DFT results

r2SCAN+rVV10 predicts that antipolar o-Hf₀.₅Zr₀.₅O₂ (Pbca) with Ti substituted at 6.25% of the cation sites (stress-free, one quasi-random Hf15Zr15Ti2O64 cell) has a volume per cation of 32.92 Å^3.
LDA predicts that ML NbOBr₂ (structure type: NbOI₂) (at -2% strain along the halogen-bridged axis with the other axis held, relaxed from a polar start) (remark: the same calculation in r2SCAN+rVV10 missed its lab check; it has no polar well) has a polar displacement of the metals along the metal-oxygen chain axis of 0.015 Å.
r2SCAN+rVV10 predicts that a gain peak (mostly the symmetric C-H stretch of CH3 bonded to Ga) in the infrared difference spectrum (after less before, reacting groups only, field normal to the surface, 20 cm-1 line width) of the step O-H* + GaMe3 → O-GaMe2* + CH4 on α-cristobalite SiO2(101) with 4.9 single silanols per nm² (1.6 nm² cell) (remark: not checked against measurements; the product may have lower forms) has an IR intensity gain per cell, expressed as a single line of equal peak height of 3.2 km/mol.
harmonic transition-state theory on rev-vdW-DF2 predicts that the reaction MoCl* → Mo* + Cl* on Si-terminated tetragonal MoSi2(112) precovered with 7.3 Si per nm² (1.24 nm² cell) (remark: this method missed its lab check on clean surfaces' barriers; the surface itself rearranges; the layer rearranges into a higher form than its reference, and a lower one may exist; the saddle has no imaginary mode on a rigid slab; the search may have missed a lower arrangement of the layer) has a log10 of the forward rate constant in s⁻¹ at 200 °C of 9.2, a log10 of the forward rate constant in s⁻¹ at 300 °C of 9.7 and a log10 of the forward rate constant in s⁻¹ at 400 °C of 10.1.
r2SCAN+rVV10 gives 4H-SiC(0001), with one H on each top Si atom, after adsorbing 12.2 O per nm² (0.98 nm² cell) (remark: a rebuilt layer, which a real surface needn't reach; on the hexagonally stacked one of this polytype's two terraces; this method missed its lab check on level shifts) a vacuum level shift relative to the unmodified surface, referenced to the electrostatic potential deep in the slab of -2.28 eV.
RPBE//rev-vdW-DF2 predicts that the reaction Zn(N(CH3)2)(C2H5)* → Zn(N(CH3)2)* + C2H5* on Mo(110) (remark: this method puts whole depositions too far uphill) has a ΔEr (each adsorbed species calculated separately) of -0.24 eV.
r2SCAN+rVV10 predicts that the reaction C2H2(g) → C2H2* (addition to dangling bonds; one C atom bonds to each site) at neighbouring atoms of two dimers in one row (bare Ge and bare Ge) on bare silicon (001) wafer surface, 2×1 reconstructed (2.36 nm² cell) (remark: not checked against measurements) has a reactant adsorption energy (negative if bound) of -0.57 eV.
r2SCAN+rVV10 predicts that a freestanding polar orthorhombic (Pmn2_1) HfO₂ (100) slab with 5 cation layers (indexed on a 3.4 × 5.1 × 3.8 Å cell, bare) (remark: not checked against measurements) has a surface stress fxx (x along the 5.13 Å cell edge, tensile > 0) of 0.31 N/m, an in-plane surface stress normal to the 5.13 Å lattice vector (positive = tensile) of 3.57 N/m and a shear surface stress along the 5.13 Å cell edge (absolute value) of 1.66 N/m.
HSE06 gives a niobium-on-gallium substitution (Nb_{Ga}) in corundum-type Ga₂O₃ a spectral width of the emission at room temperature (h⁺ capture, initial q = +1) of 0.73 eV.
r2SCAN+rVV10//rev-vdW-DF2 predicts that the reaction SiH(CH3)2* → SiHCH3* + CH3* on Cu(111) (remark: the same calculation in rev-vdW-DF2 missed its lab check) has an activation energy from the adsorbed reactant of 1.19 eV.
LAK on r2SCAN geometries predicts that a Zn atom (bonded to 4 O; 3.65 Å from the defect) at an O vacancy holding two H (charge 0; as two H on metals; the missing O was bonded to 3 In; nearest metals In at 2.0 Å, In at 2.3 Å, In at 2.8 Å, Zn at 3.5 Å and Zn at 3.6 Å) in a-InZnO (In:Zn = 1:5) (remark: such values missed their lab check; a learned potential made the glass) has a ⁶⁷Zn NMR quadrupolar coupling parameter C_Q of 25.5 MHz.
r2SCAN+rVV10 predicts that the reaction Si-O + HCl → Si-Cl + H-O of one molecule with one Si-O bond in organosilicate glass (SiCOH) with one methyl group to three Si (modelled as Si30C10O55H30) (at one 1.63 Å bond picked as typical, with the attacked Si bonded to 3 O and 1 C, and the leaving O to 2 Si at an angle of 144° to the bond, at the transition state) (remark: the glass is a bond-switching model; the highest of 2 saddles) has a wavenumber of the imaginary mode with the remaining glass immobilised of 226 1/cm, a r(Si_attacked–O_leaving) of 1.91 angstrom, a Si–Cl_mol distance at the attacked Si of 2.26 angstrom, an internuclear distance r from the transferred H to the Cl of the attacking molecule of 3.02 angstrom and a separation between the departing oxygen and the hydrogen being transferred of 0.97 angstrom.